Calculations on Zr2VTaC2N2 (space group Pm, No. 6) with DFT-r2SCAN (remark: doubtful: it includes the strain energy of another functional's geometry) yield an enthalpy of mixing ΔH_mix from the P3m1 end members TaZrCN and VZrCN of -2.263 meV atom⁻¹.
With DFT-PBE, we obtain for Zr4V3TaC4N4 (space group P3m1, No. 156) (remark: doubtful: it includes the strain energy of another functional's geometry) an enthalpy of mixing ΔH_mix from the P3m1 end members TaZrCN and VZrCN of 4.218 meV atom⁻¹.
With DFT-r2SCAN, we obtain for Zr4VTa3C4N4 (space group P3m1, No. 156) (remark: doubtful: it includes the strain energy of another functional's geometry) an enthalpy of mixing ΔH_mix from the P3m1 end members TaZrCN and VZrCN of -6.055 meV atom⁻¹.